Computed values

Task: estimate the rev-vdW-DF2 result for the band of the torsion of OH bonded to Si (one mode per cell) at the reacting site after the step O-HfBr3* + H → O-HfBr2* + HBr (earlier: HfBr4 binds at O-H and loses Br as HBr) on SiO2(101) (α-cristobalite, 4.9 single silanols/nm²) (1.6 nm² per periodic cell) (remark: not checked against measurements; the product may have lower forms).
Answer: infrared band strength per cell for out-of-plane polarisation 0.9 km/mol